transition state in the aqueous oxidation of the Ge-Ge bond of Ge(GeH3)2(OH)-GeH3 (a cluster model of germanium) by peracetic acid, 3 further explicit waters, etchant at 1 mol/L, one-step oxidation; at this point: 3 Ge-O bonds form, Ge-Ge breaks and O-O breaks by ωB97M-V/SMD//B3LYP-D4 (remark: probably too high, as this functional overestimates saddles with a long O-O bond) → Ge-Ge WBO (bond to leaving group) 0.68, IAO partial charge of the central Ge 0.50 e, IAO-derived partial atomic charge on the Ge being displaced 0.35 e, Wiberg bond order (WBO) of the forming germanium–oxygen bond 0.26
intermediate in the aqueous oxidation of the Ge-Ge bond of GeH2F-GeH3 (a cluster model of germanium) by H2O2, 3 further explicit waters, etchant at 1 mol/L, multistep oxidation; at this point: adduct by ωB97M-V/SMD//B3LYP-D4 → Ge-Ge WBO (bond to leaving group) 0.95, IAO partial charge of the central Ge 0.70 e, IAO-derived partial atomic charge on the Ge being displaced 0.24 e, Ge-O Wiberg bond order (new bond) 0.45
first transition state in the aqueous cleavage of the Ge-Ge bond of GeH2F-GeH3 (a cluster model of germanium) by water, 3 further explicit waters, in pure water, associative path; at this point: Ge-O forms and 2 H transfers by ωB97M-V/SMD//B3LYP-D4 → Ge-Ge WBO (bond to leaving group) 0.96, IAO partial charge of the central Ge 0.73 e, IAO-derived partial atomic charge on the Ge being displaced 0.24 e, Wiberg bond order (WBO) of the forming germanium–oxygen bond 0.40
intermediate in the aqueous oxidation of the Ge-Ge bond of GeHF2-GeH3 (a cluster model of germanium) by HO2⁻, 3 further explicit waters, etchant at 1 mol/L, multistep oxidation; at this point: adduct by ωB97M-V/SMD//B3LYP-D4 → Ge-Ge WBO (bond to leaving group) 0.94, IAO partial charge of the central Ge 1.05 e, IAO-derived partial atomic charge on the Ge being displaced 0.28 e, Ge-O Wiberg bond order (new bond) 0.63
the transition state in the aqueous oxidation of the Ge-Ge bond of Ge(GeH3)3-GeH3 (a cluster model of germanium) by H2O2, 3 further explicit waters, etchant at 1 mol/L, one-step oxidation; at this point: 2 Ge-O bonds form, Ge-Ge breaks, O-O breaks and H transfer by ωB97M-V/SMD//B3LYP-D4 (remark: probably too high, as this functional overestimates saddles with a long O-O bond) → Ge-Ge WBO (bond to leaving group) 0.66, IAO partial charge of the central Ge -0.02 e, IAO-derived partial atomic charge on the Ge being displaced 0.42 e, Wiberg bond order (WBO) of the forming germanium–oxygen bond 0.21
first transition state in the aqueous oxidation of the Ge-Ge bond of GeH2(OH)-GeH3 (a cluster model of germanium) by H2O2, 3 further explicit waters, etchant at 1 mol/L, multistep oxidation; at this point: Ge-O forms and 2 H transfers by ωB97M-V/SMD//B3LYP-D4 → Ge-Ge WBO (bond to leaving group) 0.95, IAO partial charge of the central Ge 0.68 e, IAO-derived partial atomic charge on the Ge being displaced 0.22 e, Wiberg bond order (WBO) of the forming germanium–oxygen bond 0.34
the first transition state in the aqueous cleavage of the Ge-Ge bond of GeH(GeH3)(SiH3)-GeH3 (a cluster model of SiGe) by water, 3 further explicit waters, in pure water, direct path with no adduct; at this point: 2 Ge-O bonds form and Ge-Ge breaks by ωB97M-V/SMD//B3LYP-D4 → Ge-Ge WBO (bond to leaving group) 0.04, IAO partial charge of the central Ge 0.46 e, IAO-derived partial atomic charge on the Ge being displaced -0.39 e
first transition state in the aqueous cleavage of the Ge-Ge bond of Ge(GeH3)(OH)2-GeH3 (a cluster model of germanium) by water (helped by NH3), 3 further explicit waters, etchant at 1 mol/L, associative path; at this point: Ge-O forms and H transfer by ωB97M-V/SMD//B3LYP-D4 → Ge-Ge WBO (bond to leaving group) 0.93, IAO partial charge of the central Ge 0.92 e, IAO-derived partial atomic charge on the Ge being displaced 0.24 e, Wiberg bond order (WBO) of the forming germanium–oxygen bond 0.33